Calculated properties

| compound | symmetry | system | theory | remark | result |
|---|---|---|---|---|---|
| bare TiN(100) | - | reaction [C2H6N]* + Ru(tmm)(CO)3 → [C2H6N]Ru(tmm)(CO)2* + CO (Ru(tmm)(CO)3 = tricarbonyl(trimethylenemethane)ruthenium) at a full inhibitor layer of bis(dimethylamino)dimethylsilane (bound by SiMe2(NMe2)2 → SiC4H12N* + C2H6N*; 1.1 per nm²), 1.78 nm² cell | r2SCAN+rVV10 | not checked against measurements; its electronic state is in doubt | saddle-point energy relative to the isolated reactants 0.82 eV; surface reaction barrier starting from the adsorbed state 1.59 eV |
| scission by HF(aq) with HCl(aq) of the Si–N bond in the Si(NH<sub>2</sub>)<sub>2</sub>F-NHSiH<sub>3</sub> cluster model of SiN_x | - | extra explicit H2O: 3, etchant: 1 mol/L, preassociated, mechanism: associative | r2SCAN-D4/SMD//B3LYP-D4 | this method missed its lab check; the change with temperature is unreliable; probably overstates the barrier, as another protonated group would leave first; ωB97M-V's Si-N barriers are far below those from measured etch rates | lg(k/s⁻¹) per bond from Eyring theory at 80 °C and c(preassociated etchant) = 1 mol/L 8.5 |
| a-Si<sub>3</sub>N<sub>4</sub> with 4.3 NH<sub>2</sub>/nm² and 4.3 NH/nm² | - | reaction Ru(tmm)(CO)3 → Ru(tmm)(CO)2* + CO (Ru(tmm)(CO)3 = tricarbonyl(trimethylenemethane)ruthenium) at a full inhibitor layer of dichlorodimethylsilane (bound by SiMe2Cl2 + H* → SiC2H6Cl* + HCl; 2.6 per nm²), less one molecule per cell,, 1.16 nm² surface unit cell | HSE06-D3(BJ)//r2SCAN+rVV10 | not checked against measurements; its edge-sharing tetrahedra may be unusually reactive; one patch of a glass that a learned potential made; the slab has a lower form | ΔE<sub>r</sub> for forming the adsorbed products from the non-interacting reactants 0.68 eV; overall reaction energy, separated reactants to separated products 0.81 eV |
| Ruddlesden–Popper (RP) compound Ba<sub>4</sub>Zr<sub>3</sub>O<sub>10</sub> | - | stress-free, space group Cmce, the ideal Ruddlesden-Popper cell's axes a ≤ b | DFT-PBEsol | the same calculation in r2SCAN+rVV10 missed its lab check; its symmetry isn't settled | soft-mode wavenumber along a 96 cm-1; soft-mode frequency ω<sub>s</sub> in the b direction 96 cm-1; soft-mode frequency along the c axis 126 cm-1; fraction of the a-axis ionic permittivity due to the soft mode 0.37; relative contribution of the soft mode to the lattice dielectric constant along b 0.37; Δε<sub>soft</sub>/ε<sub>ion</sub> along c 0.46 |
| ZrSi<sub>2</sub> | Cmcm | titanium atom occupying a zirconium lattice site | DFT-r2SCAN | not checked against measurements | relative formation energy of Ti (most stable site = 0) under extreme Zr-rich conditions, at which a native defect forms at no energy cost 0.37 eV; relative formation energy of Ti (most stable site = 0) under extreme Si-rich conditions, at which a native defect forms at no energy cost 0.00 eV; formation energy relative to the most stable Ti site, at the midpoint of the chemical potential range 0.00 eV |
| Ir substituting for Pd in freestanding pentagonal-structured monolayer PdS<sub>2</sub> | - | - | DFT-HSE06 | a hybrid suits the metal reservoir poorly; not checked against measurements | formation energy when neutral (from fcc Ir and fcc Pd) 1.11 eV |
| a-Al<sub>2</sub>O<sub>3</sub> slab with 7.2 surface OH per nm² | - | reaction [C2H5O]* + Mo(NtBu)2(NMe2)2 → NMe2* + [C2H5O]Mo(NtBu)2(NMe2) (Mo(NtBu)2(NMe2)2 = bis(tert-butylimido)bis(dimethylamido)molybdenum) at a full inhibitor layer of ethanol (bound by EtOH + OH* → C2H5O* + H2O; 5.4 per nm²), less one molecule per cell,, 1.11 nm² periodic slab, gas held at 10 Pa | transition-state theory on HSE06-D3(BJ)//r2SCAN+rVV10 | not checked against measurements; crowded by its periodic images; from a constrained structure, not a true saddle; in the adsorbed product the ligand only bridges to the surface; one patch of a glass that a learned potential made; the constraint may raise the top; the slab has a lower form; with estimated vibrations | lg(r<sub>net</sub> / s⁻¹) per site, competing pathways excluded, T = 150 °C -19.4; lg(r<sub>net</sub> / s⁻¹) per site, competing pathways excluded, T = 250 °C -17.2; lg(r<sub>net</sub> / s⁻¹) per site, competing pathways excluded, T = 350 °C -15.6 |
| non-polar orthorhombic (Pbcn) HfO2 with Al on 6.25% of the cation sites and compensating vacancies on 1.56% of the O sites, with the dopants filling adjacent cation planes in turn, normal to the polar phase's b axis | - | stress-free, Hf30Al2O63 cell | HSE06 on r2SCAN+rVV10 geometries | not checked against measurements | calculated band-gap energy (counting any defect levels) 5.6 eV |
| nitrogen substituting for oxygen in amorphous indium gallium oxide with In:Ga = 1:2 | - | O site with Ga–O = 1.84 Å and In–O = 2.11, 2.19 Å before defect formation, E<sub>F</sub> = E<sub>CBM</sub>, chemical potentials from ½N<sub>2</sub> and ½O<sub>2</sub> | HISS | a learned potential made the glass; not checked against measurements, and a related check on crystals missed; one site in one model; includes a lasting rearrangement of the glass | E^f (q = +1) 5.91 eV |
| BN | F-43m | interstitial Mg, charge +2, no free-carrier scattering | r2SCAN + T-matrix and Boltzmann transport | this method missed its lab check on dopants that give free carriers; the defect's scattering is probably a little low | lattice thermal conductivity κ<sub>L</sub> (300 K, 1e17 defects/cm³) 811 W/(m K); phonon thermal conductivity at 300 K and a defect density of 1 × 10¹⁸ cm⁻³ 780 W/(m K); lattice thermal conductivity (LTC) with 1 × 10^19 defects/cm^3 at T = 300 K 609 W/(m K); phonon thermal conductivity at 300 K and a defect density of 1 × 10²⁰ cm⁻³ 294 W/(m K); lattice thermal conductivity at 300 K for a defect concentration of 1 × 10²¹ cm⁻³ 110 W/(m K) |
| *N<sub>2</sub>H<sub>4</sub> → *NH<sub>2</sub>NH + *H on Ir(111) predosed with fluorine to 7.8 atoms nm⁻² | - | 1.03 nm² surface supercell | r2SCAN+rVV10//rev-vdW-DF2 | the same calculation in rev-vdW-DF2 missed its lab check on clean surfaces' barriers; the barrier may be too high, as the path starts above the reactants' lowest state; any barrier to entering the layer is left out | transition-state energy relative to the gas-phase reactant -2.38 eV |
| self-trapped holes (a peroxide at charge +2) in amorphous In-Ga-Zn oxide (In:Ga:Zn = 2:3:1) | - | on atoms within a few Å of an O site at the top of the valence band, originally bonded to Ga at 1.86 Å, Zn at 1.88 Å, In at 2.06 Å | HSE06 (relaxed in HSE06) | a learned potential made the glass; not checked against measurements, and a related check on crystals missed; one site in one model; includes a lasting rearrangement of the glass | charge-state transition level (0/2+) under the CBM 1.93 eV; charge-state transition level (0/2+) referenced to the VBM 0.72 eV |
| reaction Ru(cod)(CO)3(g) + 2 CH3OH(g) → Ru(s) + 4 C2H4(g) + 2 HCHO(g) + 3 CO(g) | - | cod: 1,5-cyclooctadiene | CCSD(T) with measured sublimation enthalpies | - | ΔH_298K for the reaction 4.53 eV |
| gas-phase reaction Si(iBu)F3 → SiHF3 + Me2C=CH2 | - | - | ωB97M-V//PBE0-D3(BJ) | not checked against measurements | enthalpy of activation, ΔH‡, at T = 298 K for one step 298.1 kJ mol⁻¹; Gibbs free energy of activation at 298 K and 1 bar (one step) 302 kJ mol⁻¹; Gibbs free energy of activation at 500 K and 1 bar (one step) 305 kJ mol⁻¹; Gibbs free energy of activation at 700 K and 1 bar (one step) 307 kJ mol⁻¹ |
| the gas-phase reaction Ir(Me-amd)(C2H4)2 + NH3 → Ir(NH2)(C2H4)2 + HMe-amd | - | Me-amd: N,N'-dimethylacetamidinato | PBE0-D3(BJ) | - | magnitude of the imaginary frequency at the transition state 1042 cm-1; d(N-H) of the breaking bond in the transition state 1.268 Å; d(Ir-N) of the breaking bond in the transition state 3.243 Å; N-H distance of the forming bond at the TS 1.283 Å; Ir-N distance of the forming bond at the TS 2.070 Å |
| pair of neutral B and Kr atoms in vacuum | - | pair energy minus the sum of the isolated-atom energies, lowest state found | scalar-relativistic MP2 | not checked against measurements | E<sub>int</sub> at R = 0.125 Å 8572.9 eV; E<sub>int</sub> at R = 0.15 Å 6185.7 eV; E<sub>int</sub> at R = 0.2 Å 3551.6 eV; E<sub>int</sub> at R = 0.25 Å 2268.0 eV; E<sub>int</sub> at R = 0.3 Å 1562.6 eV; E<sub>int</sub> at R = 0.35 Å 1106.1 eV |
| HfO<sub>2</sub>(-111) (monoclinic, hydroxylated, 2.3 terminal OH nm⁻² + 2.3 bridging OH nm⁻²) | - | surface O atom (bonded to H and Hf, and to Ga of the adsorbate; accepting an H bond from O; 0.1 Å above the adsorbate-free surface's top heavy atom) beside intact adsorbed GaEt3, adsorption density 0.76 nm⁻² | r2SCAN+rVV10 | - | interatomic distance between bonded O and H atoms 0.97 Å; interatomic distance between bonded O and Hf atoms 2.13 Å; distance from surface O to the bonded Ga atom of the adsorbate 2.08 Å; H···A hydrogen-bond length (accepted from O) 1.95 Å |
| gaseous Zr(NMe2)2(OH)2 | - | - | PBE0-D3(BJ) | - | dipole moment μ 0.21 D; E<sub>HOMO</sub> -5.78 eV; calculated HOMO-LUMO energy gap 5.42 eV; zero-point vibrational energy (ZPVE) 491.2 kJ mol⁻¹; standard entropy S° at 298 K 525 J/(mol K); harmonic vibrational frequency of the most intense IR band 2967 cm-1 |
| an O vacancy in amorphous In-Ga-Zn oxide (In:Ga:Zn = 1:4:1) | - | 174-atom sample no. 7 | HSE06 + transition-state theory with r2SCAN prefactors | a learned potential made the glass; not checked against measurements | log D (base 10, D in cm²/s) for the +2 charge state at 100 °C -24.1; log D (base 10, D in cm²/s) for the +2 charge state at 200 °C -19.6; log D (base 10, D in cm²/s) for the +2 charge state at 300 °C -16.6; log D (base 10, D in cm²/s) for the +2 charge state at 400 °C -14.6 |
| surface reaction NH<sub>3</sub>_ads → NH<sub>2</sub>_ads + H_ads on single-crystal Pt(111) | - | - | optB88-vdW//rev-vdW-DF2 | not checked against measurements | surface reaction energy ΔE, each adsorbate in its own cell 0.65 eV |
| AlTi<sub>2</sub>N | P6<sub>3</sub>/mmc | molybdenum diffusing by the vacancy mechanism, on the Al sublattice, in a pair with one Al vacancy | optB86b-vdW on r2SCAN geometries | the same calculation in r2SCAN missed its lab check; diffusion in real samples may be far faster | equilibrium-vacancy diffusion activation energy with μ_Al set to bulk Al 3.98 eV |
| V_O defect in the interface region of a-HfO<sub>2</sub> on a-Al<sub>2</sub>O<sub>3</sub> | - | at a depth of 0.5 Å in amorphous Al<sub>2</sub>O<sub>3</sub> from interface 2, with 2 Al and 1 Hf nearest neighbors | TASK | one site in one model; a nearby site is lower; a lower state of another sort isn't counted; not converged with the cell's size; a lower structure may be missing; the same calculation in HSE06 missed its lab check | effective U for charge state +1 -0.14 eV |
| ZnGaInO<sub>4</sub> | P2/m | chromium atom occupying a gallium lattice site, Ga and Zn ordered in rows, charge +1, spin 1, about Cs symmetry, nucleus: O with 1 Cr at 1.90 Å and 3 In at 2.23 to 2.27 Å, 1.9 Å from the atom with the most spin | DD-PBE0 on HSE06 geometries | - | isotropic hyperfine interaction with the oxygen-17 nucleus 2.34 MHz; uniaxial hyperfine constant b of the oxygen-17 nucleus (A∥ = a + 2b) 2.18 MHz; ¹⁷O quadrupolar coupling constant C<sub>Q</sub> -2.01 MHz; Voronoi spin population of the atom 0.023 electrons |
| gas-phase dissociative ionization e⁻ + SiMe2(OMe)2 → SiMe2(OMe) + OCH3⁺ (rearranged) + 2 e⁻ | - | - | PBE0-D3(BJ)//ωB97X-D3(BJ) | not checked against measurements | thermodynamic energy threshold E<sub>thr</sub> at 0 K 12.24 eV |